DFT results

Bi3S4 (C2/m), (20-1) surface, ending in BiS over S | r²SCAN+rVV10 | work function 3.87 eV
Cr3IrN(110) slab (Pm-3m, cubic), top layer CrIrN, then 2 Cr | DFT (r2SCAN) | work function 4.45 eV
ScPtGe (Pnma), (100) surface, ending in 2 Sc over PtGe | DFT (r2SCAN) | work function 2.91 eV
Mn2FeGe3 (Cmmm), (110) surface, ending in half a plane of MnGe over Ge | DFT (r2SCAN) | work function 4.53 eV
SrZn2AlGe (Imm2), (112) surface, ending in Ge over SrZnAl | DFT (r2SCAN) | work function 4.07 eV
Y3Ir2 (I4/mcm), (110) surface, ending in 2 Ir (out of YIr2) over 4 Y, 4 Y and Y8Ir10 | DFT (r2SCAN) | work function 3.06 eV
MgZnRhO4(101) slab (Imma, orthorhombic), top layer Mg, then Zn | DFT (r2SCAN) | work function 1.96 eV
GdBe13(100) slab (Fm-3c, cubic), top layer Gd, then 2 Be | DFT (r2SCAN) | work function 2.46 eV
B2 MgRh(111) slab, top layer Rh, then Mg | DFT (r2SCAN) | work function 4.37 eV
ThAu2In(100) slab (Fm-3m, cubic), top layer a half-occupied layer of Au, then ThIn | DFT (r2SCAN) | work function 4.31 eV
YRh5(10-10) slab (P6/mmm, hexagonal), top layer Rh, then 2 Rh | DFT (r2SCAN) | work function 5.34 eV
EuGe2-type CaSi2 (P-3m1), (0001) surface, ending in Ca over Si | DFT (r2SCAN) | work function 3.51 eV
Mg3Ti2Al18 (Fd-3m), (100) surface, ending in 2 Al over MgAl4 | DFT (r2SCAN) | work function 4.00 eV
bismuth-II(100) slab, top layer Bi, then Bi | r²SCAN+rVV10 | work function 4.06 eV; vs measured: Bi (rhombohedral, R-3m): work function 4.4 eV (photoelectric)
AgCuHgSnTe4 (I-4), (112) surface, ending in AgCuHgSn over 3 Te | r²SCAN+rVV10 | work function 4.44 eV
GdCu (Pm-3m), (100) surface, ending in Cu over Gd | DFT (r2SCAN) | work function 4.35 eV
WMnIr6(201) slab (P4/mmm, tetragonal), top layer WMnIr6, then WMnIr6 | DFT (r2SCAN) | work function 5.25 eV
WAl12(211) slab (Im-3, cubic), top layer Al, then Al, Al and Al | DFT (r2SCAN) | work function 4.30 eV
Zr3O (R-3c), (0001) surface, ending in 3 Zr over O | DFT (r2SCAN) | work function 4.29 eV
GaTi3N2(10-11) slab (P63/mmc, hexagonal), top layer Ti, then N, Ga (out of GaN), Ti, Ti, Ti, N (out of GaN) and N | DFT (r2SCAN) | work function 3.35 eV
Nb2GaC (niobium gallium carbide) (R3m, rhombohedral), (10-11) surface, top layer Nb, then C | DFT (r2SCAN) | work function 3.37 eV
Co2Ir3(10-11) slab (R-3m, rhombohedral), top layer Ir, then Ir and Ir | DFT (r2SCAN) | work function 5.10 eV
Hf2S (P-3m1), (01-11) surface, ending in Hf over S | DFT (r2SCAN) | work function 3.62 eV
Zr5Sn3B (P63/mcm), (0001) surface, ending in Zr3Sn3 over Zr2B | DFT (r2SCAN) | work function 4.23 eV